Calculated properties

compound, symmetry, case, method, remark, result
HfSiO4, I41/amd, F on O's site next to N on O's site, PBE0, -, transition level above valence band (+3/+2) 1.13 eV; transition level above valence band (+2/+1) 1.41 eV; transition level above valence band (+1/0) 2.53 eV
trigonal gadolinium(III) hydride(10-10) surface, -, terminated by GdH3 over H, r2SCAN meta-GGA, -, surface energy 1.13 J/m2
h-BN, P63/mmc, Al on B's site next to C on N's site, HSE06 hybrid DFT, -, net spin moment (charge +1) 0 μB; net spin moment (charge 0) 1 μB; net spin moment (charge -1) 0 μB
spinel Cu2GeO4, I41/amd, -, r2SCAN meta-GGA, -, volume 10.8 Å³/atom
2H-tungsten(IV) selenide, -, H(i)-V(W) associate, HSE06 hybrid DFT, at or just beyond a band edge in HSE06, transition level above valence band (-2/-3) 1.50 eV; transition level below conduction band (-2/-3) -0.05 eV
CuAu-ordered GaAlN2, P-4m2, Mg on Ga's site, r2SCAN with HSE06 band edges, further charges may be stable, unpaired electrons (charge 0) 1; unpaired electrons (charge -1) 0.00
brannerite-type zinc metavanadate, -, H(i) defect, DD-RSH-CAM, -, transition level above valence band (+1/0) 2.10 eV; transition level below conduction band (+1/0) 2.77 eV
Bi10Mo3O24, C2, "Bi vacancy, site 4c at 0.24 0.48 0.81", HSE06 hybrid DFT, further charges may be stable, transition level above valence band (+1/-3) 1.69 eV; transition level below conduction band (+1/-3) 2.13 eV
ordered InAs0.5P0.5, "P-4m2, #115", "V(P) defect, in the growth that favours it most", r2SCAN+rVV10 with HSE06 band edges, further charges may be stable, formation energy with Fermi level at valence band top (charge +3) 1.37 eV; formation energy with Fermi level at valence band top (charge +2) 1.54 eV; formation energy with Fermi level at valence band top (charge +1) 1.30 eV; formation energy with Fermi level at valence band top (charge 0) 2.10 eV; formation energy with Fermi level at valence band top (charge -1) 2.71 eV; formation energy with Fermi level at valence band top (charge -2) 4.12 eV
Rb2GeS3(20-1) surface, "C2/m, #12", "terminated by Rb over S, from the bulk band edges", r2SCAN+rVV10, -, electron affinity 2.04 eV
Co3In2O8, C2/m, "(100) surface, ending in In over 4 O", r2SCAN meta-GGA, -, tensile surface stress averaged over directions -4.3 N/m
half-Heusler HfCoSb, F-43m, "N on Sb's site, in the growth that favours it most", r2SCAN with HSE06 band edges, further charges may be stable, formation energy with Fermi level in mid gap 6.14 eV